Simulation summary

Task: estimate the DFT (PBEsol) result for a (110) slab of F6K2Ni (#225) (5.7 Å thick).
Answer: ionization energy 7.86 eV

Task: estimate the HISS result for a (100) slab of Sn2Te5 (#12) (5.8 Å thick).
Answer: ionization energy 5.16 eV

Q: What does vdW-DF-C09 give for a (001) slab of Ge2O6SnZn (#15) (10.6 Å thick)?
A: The ionization energy is 5.87 eV.

Q: What does HSE06 hybrid DFT give for a (100) slab of ordered Hg0.5Zn0.5Se (#33) (3.6 Å thick)?
A: The ionization energy is 6.04 eV.

Q: What does HSE06 hybrid DFT give for a (001) slab of MgS (#136) (10.2 Å thick)?
A: The ionization energy is 6.79 eV.

Task: estimate the r²SCAN+D3(BJ)-ATM result for the (010) surface of Ag2Se (Pnma) (4.8 Å film).
Answer: ionization energy 5.79 eV

Q: What does HSEsol give for a 2D form of HfSeTe (#8) (N = 2 layers) (remark: doubtful: this k-mesh is coarse for a metal)?
A: The ionization energy is 5.10 eV.

Q: What does DFT (PBEsol) give for a (100) slab of Hf2N2O (#12) (17.7 Å thick)?
A: The ionization energy is 4.87 eV.